Calculated properties

Calculations on ScZr3C2Te2 (#156) with r2SCAN yield a formation energy per atom of -1.0 eV per atom. With r2SCAN, we obtain for Ni3Zn2Ge (Cmmm) a formation energy per atom of -0.2 eV per atom. Calculations on NaAgCrBr6 (sodium silver chromium bromide) (#149) with r2SCAN+U+rVV10 yield a formation energy per atom of -0.9 eV per atom. With r2SCAN+rVV10, we obtain for PtAgSb6 (platinum silver antimonide) (#12) a formation energy per atom of -0.1 eV per atom.